Calculated properties

Crystal & Symmetry & System & Theory & Remark & Result \\
\hline
MgCdHgS$_3$ (magnesium cadmium mercury sulfide) & - & slab model of the (010) surface, ~8 Å thick ({100} of the parent tetragonal lattice), outermost S replaced by Te & r2SCAN & - & E$_{vac}$ − E$_{VBM}$ 4.93 eV \\
Mg$_4$S$_7$SeZn$_4$ & #6 & neutral point defect V$_\text{Zn}$ (site 4 of 4), cell size N$_{atoms}$ = 32 & CAM-B3LYP & doubtful & calculated largest energy gap near the Fermi level 3.589 eV \\
Ba$_2$SeTe & #59 & (010)-oriented surface, 13.5 Å thick film & SCAN+rVV10 & - & E$_{vac}$ − E$_{VBM}$ 4.39 eV \\
CsCl-type RhZn & - & (110)-oriented surface, 6.3 Å thick film & HSE06 & - & calculated band gap E$_g$ 0.00 eV \\
As$_2$Hf$_4$PSb & #187 & (11$\bar{2}$0)-oriented surface, 3.8 Å thick film & HSE06 & - & calculated band gap E$_g$ 0.00 eV \\
AcTlSe$_2$ (actinium thallium selenide) & #166 & (11$\bar{2}$0)-oriented surface, 4.5 Å thick film & r2SCAN & - & calculated band gap E$_g$ 2.61 eV \\
Hg2GeSiP4 & I-4 & C substituting for P, 1 in 20 & PET-MAD-S 1.6 (machine-learned potential) & - & energy of substitution 2.15 eV \\
Hf$_2$ZrIrN (hafnium zirconium iridium nitride) & #63 & (110)-oriented surface, 12.4 Å thick film & GAM & doubtful: it includes the strain energy of another functional's geometry & surface formation energy 2.23 J m-2 \\